First-principles data

| formula | system | theory | remark | log10 of the net rate per site in s⁻¹, ignoring competing reactions (150 °C) | log10 of the net rate per site in s⁻¹, ignoring competing reactions (250 °C) | log10 of the net rate per site in s⁻¹, ignoring competing reactions (350 °C) |
|---|---|---|---|---|---|---|
| SiOCH model surface of methylated a-SiO2 (2.8 Si-CH3/nm², 1.4 OH/nm²) | reaction Ru(chd)(CO)3 → Ru(chd)(CO)2* + CO (Ru(chd)(CO)3 = tricarbonyl(1,3-cyclohexadiene)ruthenium) at a full inhibitor layer of (dimethylamino)trimethylsilane (bound by SiMe3(NMe2) + H* → SiC3H9* + C2H7N; 0.7 per nm²), surface cell area 1.45 nm², p = 10 Pa | transition-state theory on optB88-vdW//r2SCAN+rVV10 | not checked against measurements; a product has no bond to the surface, and might desorb; one patch of a glass that a learned potential made; the slab may have a lower form; with estimated vibrations | -12.6 | -10.3 | -8.8 |